DFT results

Within r2SCAN meta-GGA, Cu₂MgSiS₄ (space group I-42m, No. 121) is found to have a phononic thermal conductivity κ_ph parallel to the crystallographic a axis at 300 K from the BTE at the r2SCAN level of 6.32 W/mK, a r2SCAN lattice thermal conductivity κ_L in the b direction at 300 K from the phonon Boltzmann equation of 6.32 W/mK, a c-axis κ_lat at 300 K from first-principles Boltzmann transport (r²SCAN) of 5.05 W/mK, a Λ_50 at 300 K (phonon BTE, r2SCAN) of 104.0 nm, a direction-averaged phonon thermal conductivity of the isotopically pure crystal at 300 K from the Boltzmann transport equation with r2SCAN of 5.94 W/mK and a four-phonon (4ph) share of scattering among the phonons responsible for heat transport at 300 K from the Peierls–Boltzmann equation in r2SCAN of 12.6 %. the CuInSeS(011) surface (space group I2₁2₁2₁, No. 24) was studied in r2SCAN meta-GGA, where its γ_surf equals 0.5 J/m². Within r²SCAN+rVV10, Al₂BiAs (space group I-42d, No. 122) is found to have a ρ_calc of 5.23 g/cc and a cohesive energy of 3.53 eV per atom. Within r2SCAN meta-GGA, Nb₂Fe₃Ir (space group P6₃/mmc, No. 194) is found to have a 1/α at 30.4 nm (TDDFT) of 8.8 nm, a 1/α at 58.4 nm (TDDFT) of 7.7 nm, a R(30.4 nm) from TDDFT of 2.85 % and a R(58.4 nm) from TDDFT of 16.2 %. TlCu2TaS4 (space group Ama2) was studied in an optimally tuned hybrid (PBE-based), where its tuned short-range exact-exchange admixture equals 25.5 % and its spatial spread of the Wannier orbital on which the hybrid functional is tuned equals 2.37 Å². Within r2SCAN meta-GGA, the Ti₄GaN₂(023) surface (space group Cmcm, No. 63) is found to have a γ_surf of 2.1 J/m². Within Boltzmann equation in r²SCAN+rVV10, Sc₂O₂S (scandium oxysulfide) (space group P6₃/mmc, No. 194) is found to have a relative coherence contribution to the lattice thermal conductivity at 300 K (BTE, r2SCAN) of 1.54 %, a ratio of maximum to minimum directional lattice thermal conductivity at 300 K from the Boltzmann transport equation with the r2SCAN functional of 1.46, a κ_lat along the lowest-conductivity axis (T = 300 K, BTE, r²SCAN) of 12.74 W/mK, an average phonon linewidth-to-frequency ratio at 300 K from the Boltzmann transport equation with r2SCAN of 0.95 % and a directionally averaged lattice thermal conductivity κ_L at 300 K from the r2SCAN phonon BTE of 16.64 W/mK. Within r²SCAN+rVV10, YIrGe (space group Pnma) is found to have a ρ_calc of 10.59 g/cc, an energy relative to competing phases of -35 meV atom⁻¹, a cohesive energy of 6.35 eV per atom and a N(E_F) of 0.32 per eV per atom. Within Boltzmann equation in the hybrid HSE06, Bi₂O₂(SO₄) (space group C2/c, No. 15) is found to have a mean phonon Γ/ω (HSE06, 300 K) of 10.6 %. Within r2SCAN meta-GGA, the Fe₈Si(001) surface (space group I4/mmm, No. 139) is found to have an electron work function of 4.8 eV. HfZrCN (space group R3m, No. 160) was studied in r2SCAN meta-GGA, where its ρ_calc equals 9.97 g/cc, its energy relative to competing phases equals 8 meV atom⁻¹, its cohesive energy equals 7.68 eV per atom and its N(E_F) equals 0.23 per eV per atom. ordered CdTe₀.₂₅S₀.₇₅ (space group R3m, No. 160) was studied in Boltzmann equation in r²SCAN+rVV10, where its relative coherence contribution to the lattice thermal conductivity at 300 K (BTE, r2SCAN) equals 2.68 %, its ratio of maximum to minimum directional lattice thermal conductivity at 300 K from the Boltzmann transport equation with the r2SCAN functional equals 1.58, its κ_lat along the lowest-conductivity axis (T = 300 K, BTE, r²SCAN) equals 2.70 W/mK, its average phonon linewidth-to-frequency ratio at 300 K from the Boltzmann transport equation with r2SCAN equals 1.80 % and its directionally averaged lattice thermal conductivity κ_L at 300 K from the r2SCAN phonon BTE equals 3.74 W/mK. cubic BaTiO3 (space group Pm-3m) was studied in HSE06 hybrid DFT, where its ΔH_f equals -3.2 eV per atom. Experimentally, BaTiO3 (P4mm) has a formation enthalpy of -1659.8 kJ/mol (298 K). Within r2SCAN meta-GGA, half-Heusler NbRuSb (space group F-43m, No. 216) is found to have an e-ph coupling parameter for 0.1 doped holes per atom using the r²SCAN functional of 0.27, a r2SCAN logarithmically averaged phonon energy ħω_log at a doping of 0.1 holes per atom of 20.0 meV, a r2SCAN superconducting transition temperature from anisotropic theory with 0.1 holes per atom of 0.0 K and a r2SCAN T_c for p-type doping of 0.1 holes per atom of 0.0 K. Within Boltzmann equation in r²SCAN, GdVO4 (space group I41/a) is found to have a relative coherence contribution to the lattice thermal conductivity at 300 K (BTE, r2SCAN) of 5.03 % and an average phonon linewidth-to-frequency ratio at 300 K from the Boltzmann transport equation with r2SCAN of 1.66 %. β-strontium cyanamide was studied in r2SCAN meta-GGA, where its frequency of the highest optical mode at q = 0 neglecting LO–TO splitting equals 2041 cm-1, its phonon frequency ω of the strongest Raman-active mode with 700 < ω < 1400 cm⁻¹ equals 1305 cm-1, its dS/dΩ of the strongest Raman line within 700–1400 cm⁻¹ equals 116.3 10⁻⁹ per cm and steradian, its fraction of the full spectrum's integrated Raman intensity due to the strongest line from 700 to 1400 cm⁻¹ equals 21 % and its total Raman scattering efficiency in the 700–1400 cm⁻¹ range (excluding LO modes) equals 116.3 10⁻⁹ per cm and steradian. Within r²SCAN, with independent particles, Fe₂Ir (space group Cmcm, No. 63) is found to have an imaginary part of the film's refractive index at 193 nm of 1.88, a film RI at 193 nm of 1.16 and a thickness needed to block 193 nm light to OD 3 of 59 nm. ordered HgSe₀.₂₅S₀.₇₅ (space group Pmn2₁, No. 31) was studied in r2SCAN meta-GGA, where its bulk modulus B_0 equals 56 GPa. Ba₂WO₅ (space group Pnma, No. 62) (gap: HSE06, wavelength: 589, thickness: 500) was studied in r²SCAN with independent particles and HSE06's gap, at long wavelengths, where its long-wavelength refractive index (IPA) equals 2.07 and its long-wavelength birefringence in the independent-particle approximation equals 0.033. anti-K2NiF4-type K₄OBr₂ was studied in HSE06 hybrid DFT, where its highest Γ-point phonon frequency without LO–TO splitting (HSE06) equals 285 cm-1, its HSE06-calculated scattering efficiency S of the strongest Raman band above 50 cm⁻¹ equals 36.5 10⁻⁹ per cm and steradian, its HSE06 Raman efficiency summed over all non-longitudinal modes above 50 cm⁻¹ equals 37.7 10⁻⁹ per cm and steradian, its area of the dominant Raman line normalised to that of the whole spectrum, from the HSE06 hybrid functional equals 97 % and its position of the strongest Raman peak (HSE06) equals 158 cm-1. the Pd₈In₂As(113) surface (space group P4/mmm, No. 123) was studied in r2SCAN meta-GGA, where its electron work function equals 4.7 eV. ThPt₂Ge₂ (space group P4/nmm, No. 129) was studied in r2SCAN meta-GGA, where its second-largest principal plasma energy ħω_p as a fraction of the largest equals 1, its planar-surface α_s equals 47 %, its daylight transmittance at a film thickness of 10 nm equals 29 %, its plasmonic figure of merit −ε′/ε″ at 633 nm equals 0.00, its power reflection coefficient at 633 nm equals 49 % and its reflectance difference between polarizations at 633 nm equals 1 points. Sc₄CoZn₃ (space group P4/mmm, No. 123) was studied in r2SCAN meta-GGA, where its width of the energy window where the principal components of Re ε differ in sign equals 0.00 eV, its C* (CIE L*C*h) equals 1, its CIELAB L* equals 72.1, its a* (redness/greenness) equals 1, its CIELAB b* equals -1 and its lowest of the three principal plasma energies equals 2.49 eV. Within r²SCAN+rVV10, In₂SnSe (space group I-42d, No. 122) (remark: without scattering by electrons) is found to have a phononic thermal conductivity κ_ph parallel to the crystallographic a axis at 300 K from the BTE at the r2SCAN level of 4.05 W/mK, a r2SCAN lattice thermal conductivity κ_L in the b direction at 300 K from the phonon Boltzmann equation of 4.05 W/mK, a c-axis κ_lat at 300 K from first-principles Boltzmann transport (r²SCAN) of 3.69 W/mK, a direction-averaged phonon thermal conductivity of the isotopically pure crystal at 300 K from the Boltzmann transport equation with r2SCAN of 3.95 W/mK and a lattice contribution to the thermal conductivity at 300 K, maximized over direction (Boltzmann equation, r2SCAN functional) of 4.05 W/mK. TiSnO4 (space group P-421m) (temperature: 900, bands: hse06, carriers: holes, doping: 19) was studied in strained cells' levels (r²SCAN, without spin-orbit coupling), where its hole deformation potential equals 1.0 eV. Within r²SCAN+rVV10, AsS₂ (space group P2₁, No. 4) is found to have a total magnetic moment per atom of 0.0 μB per atom. Within r2SCAN meta-GGA, AlSiCN (space group Pmn2₁, No. 31) (temperature: 300) is found to have a lattice contribution to the thermal conductivity at 300 K, maximized over direction (Boltzmann equation, r2SCAN functional) of 294.31 W/mK, a direction-averaged phonon thermal conductivity of the isotopically pure crystal at 300 K from the Boltzmann transport equation with r2SCAN of 262.03 W/mK, a four-phonon (4ph) share of scattering among the phonons responsible for heat transport at 300 K from the Peierls–Boltzmann equation in r2SCAN of 1.5 %, a Λ_50 at 300 K (phonon BTE, r2SCAN) of 442.7 nm, a phononic thermal conductivity κ_ph parallel to the crystallographic a axis at 300 K from the BTE at the r2SCAN level of 294.31 W/mK and a r2SCAN lattice thermal conductivity κ_L in the b direction at 300 K from the phonon Boltzmann equation of 237.40 W/mK. Mg₂FeNb₂O₈ (space group C2/c, No. 15) was studied in r²SCAN+U, where its thermal-conductivity-weighted median phonon mean free path Λ_50 at 300 K (Boltzmann transport, r2SCAN with Hubbard U) equals 21.5 nm and its r2SCAN+U BTE 4ph share of heat-carrying phonon scattering at T = 300 K equals 5.0 %. Within r2SCAN meta-GGA, BaGd₂S₄ (space group Pnma, No. 62) is found to have a ρ_calc of 5.21 g/cc, an energy relative to competing phases of -65 meV atom⁻¹ and a cohesive energy of 5.56 eV per atom. In the lab, BaGd2S4 (Pnma) shows a density of 5.13 g/cm³ (CaFe2O4 type, pycnometry). AgCdInSe3 (space group Cm) was studied in HSE06 hybrid DFT, where its calculated E_g^dir equals 0.74 eV, its calculated E_g^SOC equals 0.70 eV, its ρ_calc equals 5.54 g/cc and its energy relative to competing phases equals 14 meV atom⁻¹. SrGa2P2 (space group R-3m) was studied in r2SCAN meta-GGA, where its lattice contribution to the thermal conductivity at 300 K, maximized over direction (Boltzmann equation, r2SCAN functional) equals 11.63 W/mK and its r2SCAN gain in phonon thermal conductivity at 300 K with all elements monoisotopic equals 2.0 %. Within B3LYP, CaBeSn₂P₄ (space group I-4, No. 82) is found to have a calculated E_g^dir of 1.82 eV, a calculated E_g^SOC of 1.79 eV, a ρ_calc of 3.41 g/cc and an energy relative to competing phases of 166 meV atom⁻¹.